compound, system, functional, remark, result
AlN (aluminum nitride), "Zr_{Al}-H_{i} associate, charge +1, spin 1/2, about Cs symmetry, nucleus: Al with 4 N at 1.88 to 1.90 Å, 3.92 Å from the atom with the most spin, mean of 2 alike", PBEsol on HSE06 geometries, "this charge is never the stable one; the sign means little, as η is near 1", quadrupole coupling eQVzz/h of ²⁷Al 1.94 MHz
alpha-aluminum oxide, "Ga_{Al}-H_{i} associate, charge 0, spin 1/2, about C3 symmetry, nucleus: Al with 6 O at 1.85 to 1.99 Å, 2.79 Å from the atom with the most spin, mean of 6 alike", DD-PBE0 on HSE06 geometries, this charge is never the stable one, quadrupole coupling eQVzz/h of ²⁷Al 1.93 MHz; net spin on the atom (in its Voronoi cell) -0.001 electrons